First-principles data

According to r2SCAN meta-GGA, a Zn atom (bonded to 4 O; 3.41 Å from the defect) at an O vacancy (charge +2; the missing O was bonded to 2 Ga and 1 Zn; nearest metals Ga at 2.3 Å, Ga at 2.5 Å, Ga at 2.6 Å, Zn at 3.1 Å and Ga at 3.4 Å) in amorphous Ga-Zn mixed oxide with a molar Ga-to-Zn ratio of 2:1 (remark: not checked against measurements; a learned potential made the glass; without the cell's charged background, about 0.2 eV higher per unit of positive charge; with the core hole its sign may differ) has an initial-state Zn 1s binding-energy shift (relative to its element's mean in the defect-free film) of 0.06 eV and an initial-state Zn 1s binding-energy shift (relative to the same atom without the defect) of -0.03 eV. According to G0W0@ωB97X-D3(BJ)//ωB97X-D3(BJ), gaseous Ir(SiH3)(CO)4 (name: tetracarbonyl(silyl)iridium) (remark: not checked against measurements) has a binding energy of occupied level 13 (counted from the highest, with levels of like energy grouped) of 35.7 eV. At the LC-ωPBE-D3(BJ)/SMD//B3LYP-D4 level, B-O bond breaking in the BSG model anion [BF3-OSiH3]⁻ by water in aqueous solution (direct pathway with no adduct intermediate, in pure water, 3 extra water molecules treated explicitly) (remark: this method missed its lab check; the change with temperature is unreliable) shows a log10 of the Eyring rate per bond in s⁻¹ (80 °C, in pure water) of -13.4 and a log10 of the Eyring rate per bond in s⁻¹ (160 °C, in pure water) of -9.7. According to r²SCAN on HSE06 geometries, a Mg-on-Si substitution in 3C-carborundum (space group #216) (3C polytype, charge 0, spin 1, about C3v symmetry, nucleus: Si with 4 C at 1.89 Å, 3.43 Å from the atom with the most spin, mean of 3 alike) (remark: the isotropic part lacks core polarization) has an isotropic ²⁹Si hyperfine coupling a of 2.33 MHz and an axial ²⁹Si hyperfine coupling b (A∥ = a + 2b) of -0.15 MHz. According to r²SCAN+rVV10, a single In adatom on Mo(110), with half a layer of O in threefold hollows (2×1) (unreacted with the surface) (remark: this method missed its lab check) has a binding energy against the free atom (positive if bound) of 2.74 eV. According to r²SCAN + harmonic transition-state theory, an additional O atom in a-W39Si23N38 (averaged over the simulated samples, no tunneling contribution) (remark: not checked against measurements; a most stable site has a host atom moved to another place, and a lower one may have been missed; a site's energy may be too low, if the glass itself settled; a cell of the glass isn't fully settled; the settled glass's own saddles weren't calculated, which makes the barrier unsure; a lower path may have been missed; for H in metallic glasses such barriers are mostly above the measured ones; a learned potential made the glass; may be off by several orders of magnitude) has a log10 of the diffusivity in m²/s (25 °C) of -63.4, a log10 of the diffusivity in m²/s (100 °C) of -52.0 and a log10 of the diffusivity in m²/s (400 °C) of -31.7. At the CCSD(T)//ωB97X-D3(BJ) level, the gas-phase dissociation ZnHPh → ZnH + Ph (remark: not checked against measurements) shows a bond dissociation energy at 0 K of 3.76 eV. According to binary-encounter-Bethe (BEB) theory on G0W0 levels//ωB97X-D3(BJ), gaseous Ge(hmds) (name: (bis(trimethylsilyl)amido)germanium) (remark: not checked against measurements) has an electron-impact ionization rate coefficient (Maxwellian electrons, kT = 2 eV) of 1.9e-15 m³/s, an electron-impact ionization rate coefficient (Maxwellian electrons, kT = 3 eV) of 1e-14 m³/s, an electron-impact ionization rate coefficient (Maxwellian electrons, kT = 5 eV) of 5.5e-14 m³/s and an electron-impact ionization rate coefficient (Maxwellian electrons, kT = 10 eV) of 2.5e-13 m³/s.